DFT results

| crystal | system | theory | remark | result |
|---|---|---|---|---|
| amorphous indium gallium zinc oxide with an atomic ratio of In:Ga:Zn = 3:2:1 | Ga atom (bonded to 4 O; 3.39 Å from the defect) at an O vacancy (charge 0; the missing O was bonded to 1 Ga and 3 Zn; nearest metals Zn at 1.6 Å, Ga at 1.7 Å, Zn at 2.3 Å, Zn at 2.5 Å and In at 3.2 Å) | r2SCAN | not checked against measurements; a learned potential made the glass; with the core hole its sign may differ | Ga 1s binding energy shift in the initial-state approximation, relative to the Ga mean in the pristine film -0.09 eV; initial-state contribution to the Ga 1s binding energy shift, referenced to the same atom with no defect present 0.19 eV |
| amorphous LaAlO₃ network | reaction La-O + CH3OH → La-OCH3 + H-O of one molecule with one La-O bond, one typical site: 2.33 Å bond, attacked La with 7 O neighbors, leaving O with 1 Al and 2 La neighbors, angles to the bond 98° and 131° | transition-state theory on r2SCAN+rVV10 | not checked against measurements; a learned potential made the glass; other bonds change too; the attacked bond doesn't fully break; a higher saddle may lie on the way; no tunnelling or back reaction | log10 prefactor (s⁻¹, incl. ZPE term, 25 °C) 13.6; log10 prefactor (s⁻¹, incl. ZPE term, 400 °C) 13.2; log10 prefactor (s⁻¹, incl. ZPE term, 900 °C) 13.1 |
| Pt in place of one Al atom 2.9 Å below the Al-terminated NiAl(100) surface | - | RPBE on rescaled rev-vdW-DF2 geometries | the same calculation in rev-vdW-DF2 missed its lab check on pure metals; the clean slab may be magnetic | formation energy of substitutional Pt on the Al site (referenced to the elemental solids) 0.03 eV |
| Si-Cl acid hydrolysis of Si(SiH₃)₃-Cl with H₃O⁺ (halogen-etched Si cluster model, aqueous) | 6 more waters included explicitly, 1 mol dm⁻³ etchant, proceeds directly with no adduct | LC-ωPBE-D3(BJ)/SMD//B3LYP-D4 | this method missed its lab check; probably too high, as the hydronium must stay beside the bond | Δ‡G at 25 °C (greatest increase from the reactants or any preceding local minimum) 48.5 kJ/mol; log10 of the per-bond transition state theory rate in s⁻¹ at 25 °C in 1 M etchant 4.3 |
| clean anatase TiO₂(101) | surface Ti atom (bonded to 5 O, and to N of the adsorbate; 0.7 Å below the adsorbate-free surface's top heavy atom) beside intact adsorbed pyridine, θ = 0.86 nm⁻² | HSE06 ΔSCF on r2SCAN+rVV10 geometries | less sure for a transition metal in a compound | Ti 2p3/2 BE shift from the substrate signal -0.04 eV |
| hydroxylated monoclinic ZrO₂(001) slab carrying 7.5 bridging OH groups per square nanometer | band of the O-H stretch of hydrogen-bonded OH bonded to two Zr (3 modes per cell) at the reacting site before the step O-H* + SiMe3(NMe2) → O-SiMe3* + HNMe2, lateral cell size 1.1 nm² | r2SCAN+rVV10 | such values missed their lab check in r2SCAN+rVV10 | intensity-weighted average harmonic wavenumber 3542 cm⁻¹; harmonic wavenumber ν̃ of the deuterated analogue (D instead of H) 2578 cm⁻¹ |
| reaction intermediate of ScCl₃ + BBr₃ → ScBrCl₂ + BBr₂Cl (ligand exchange, gas phase) | spin singlet, new bonds made and old ones not yet broken, off-path | r2SCAN-D4//ωB97X-D3(BJ) | not checked against measurements | enthalpy relative to the separated reactants at 298 K -66.5 kJ/mol |
| Al(CH₃)₂ClI* → Al(CH₃)₂I* + Cl* on Al/Cu-terminated θ-CuAl₂(101) | - | r2SCAN+rVV10//rev-vdW-DF2 | this method puts whole depositions too far uphill; an adsorbate has partly split | reaction energy for separately adsorbed reactants and products -0.36 eV |
| H/Si(100)-(2×1) with H-Si-Si-H dimers | etch step (*Si)2(*SiH)SiH + OH(g) → (*Si)2(*SiH)Si• + H2O(g) (OH• taking H), periodic slab with a lateral area of 1.18 nm² | HSE06-D3(BJ)//r2SCAN+rVV10 with a ωB97M-V cluster correction | not checked against measurements | energy of the separated products relative to the separated reactants -1.73 eV; reaction energy before product desorption (relative to isolated reactants) -1.94 eV; desorption energy E_des of the volatile product 0.21 eV |
| Si(CH₂CH₂CF₃)(CH₃)₂-OSiH₃ cluster (model of a silylated oxide or low-k film) undergoing Si-O bond scission by water with H₃PO₄ assistance in aqueous solution | 3 more waters included explicitly, 1 mol dm⁻³ etchant, proceeds directly with no adduct | ωB97M-V/SMD//B3LYP-D4 | this method missed its lab check; the change with temperature is unreliable | Δ‡G at 80 °C (greatest increase from the reactants or any preceding local minimum) 114.2 kJ/mol; log10 of the per-bond transition state theory rate in s⁻¹ at 80 °C in 1 M etchant -4.0; Δ‡G at 160 °C (greatest increase from the reactants or any preceding local minimum) 131.8 kJ/mol; log10 of the per-bond transition state theory rate in s⁻¹ at 160 °C in 1 M etchant -2.9 |
| a-InGaO (In:Ga = 1:2) | O atom (bonded to 1 In and 2 Ga; 3.63 Å from the defect) at interstitial H (charge +1; as a hydroxyl; nearest metals Ga at 2.3 Å, Ga at 2.4 Å, In at 2.8 Å, Ga at 3.0 Å and Ga at 3.0 Å) | HSE06 on r2SCAN geometries | such values missed their lab check; a learned potential made the glass | oxygen-17 quadrupolar coupling C_Q 4.10 MHz |
| second intermediate in the aqueous cleavage of the Si-O bond of Si(OH)2-O in the ring Si(OH)2O(SiH2O)2 (a cluster model of strained SiO2) by H3PO4 with H3O⁺ | 3 further explicit waters, etchant at 1 mol/L, its parts already together, associative path; at this point: adduct | B3LYP-D4/C-PCM | - | Si(central)–O(leaving) bond length 1.727 Å |